{"formula": "Ag3Ga", "sg": "Pm-3m", "xc": "DFT-r2SCAN", "remark": "without LO-TO splitting", "highest Γ-point phonon frequency [cm⁻¹]": 159}
{"formula": "Ta2O5", "sg": "C2/m", "case": "at 12 GPa", "experiment": "Ta2O5 (phase not stated) at ambient pressure: electronic permittivity 4.84 (refractive index squared), refractive index 2.24 (single crystal, at 514.5 nm)", "xc": "DFT-r2SCAN", "frequency of the lowest Γ-point optical mode (negative values denote imaginary frequencies) [cm⁻¹]": -155.8, "one-third of the trace of the high-frequency dielectric tensor": 4.890, "isotropically averaged refractive index n(λ → ∞)": 2.211}
{"formula": "CuRh2", "sg": "P-3m1", "xc": "DFT-r2SCAN", "calculated energy band gap [eV]": 0.00}
{"formula": "Al2As6Ga5Sb", "sg": "R3m", "case": "uniaxially strained by +1% along [11-20]", "xc": "DFT-r2SCAN", "frequency of the lowest Γ-point optical mode (negative values denote imaginary frequencies) [cm⁻¹]": 33.53}
{"formula": "AsTiZr", "sg": "I4/mmm", "case": "at p = 5 GPa", "xc": "DFT-r2SCAN", "frequency of the lowest Γ-point optical mode (negative values denote imaginary frequencies) [cm⁻¹]": 121.8}
{"formula": "HgNa2P2Rb2", "sg": "R-3m", "xc": "DFT-PBEsol", "enthalpy of formation [eV per atom]": -0.31}
{"formula": "Ca2InCuP2", "sg": "P-6m2", "xc": "DFT (LDA)", "enthalpy of formation [eV per atom]": -0.57}
{"formula": "CaO6TeZr", "sg": "P312", "xc": "DFT-r2SCAN", "remark": "doubtful", "orientationally averaged effective hole mass (harmonic average) [m0]": 5.120}